Computed values

Crystal, System, Theory, Remark, Bulk energy change from the unstrained monoclinic (P21/c) phase to the parent crystal at the slab's strain [meV per cation]
a free-standing (011) film of 8 cation layers cut from polar orthorhombic (Pca21) HfO2, "polar axis c, at +1.5% biaxial strain, bare", one-shot HSE06 on r²SCAN+rVV10 orbitals and geometries, not checked against measurements, 87.1